{"formula": "Fe6CoPt", "sg": "P4/mmm, no. 123", "case": "-3.6% axial strain in the [110] direction", "xc": "DFT-PBEsol", "density of states within about 0.2 eV of the Fermi level [states/eV per atom]": 0.649, "spin polarisation near the Fermi level [%]": -43.64, "largest spin moment on one atom [μB]": 2.764}
{"formula": "Cu3AsSe3S", "sg": "R3m", "xc": "PET-OMat-S (machine-learned potential)", "lowest optical phonon at the zone centre (negative if imaginary) [cm⁻¹]": 69.50}
{"formula": "Cs2Au2Br5Cl", "sg": "Fmm2, no. 42", "case": "+3% (001) biaxial strain", "xc": "DFT-PBE", "lattice constant a [Å]": 11.46, "lattice constant b [Å]": 12.11, "lattice constant c [Å]": 11.01, "density [g/cm³]": 4.757, "mean distance to the nearest neighbour [Å]": 2.757, "shortest distance from Cs to its first shell of neighbours [Å]": 4.008}
{"formula": "rhombohedral barium titanate", "sg": "R3m, no. 160", "xc": "DFT-PBEsol", "remark": "doubtful", "mean electron mass [electron masses]": 1.01, "experiment": "BaTiO3 (P4mm): electron mass = 6.5 m_e"}
{"formula": "Ge3Si2C3", "sg": "Pm", "xc": "PET-MAD-S 1.6 (machine-learned potential)", "volume [Å³ per atom]": 13.7}
{"formula": "MnFeCoNi", "sg": "Pmm2, no. 25", "xc": "vdW-DF2", "remark": "doubtful: it includes the strain energy of another functional's geometry", "energy of formation [eV per atom]": 0.12}
{"formula": "NiC3P4", "sg": "I-42m, no. 121", "case": "at 4 GPa", "xc": "rev-vdW-DF2", "remark": "doubtful", "density of states within about 0.2 eV of the Fermi level [states/eV per atom]": 0.030}
{"formula": "LiSbTe2", "sg": "R-3m, no. 166", "xc": "HSE06+D3(BJ)", "calculated smallest direct gap [eV]": 1.071}